Computed values

## AuLi5K4 [I4/mmm, no. 139], spin polarisation off
r2SCAN meta-GGA results
computed E_gap: 0.00 eV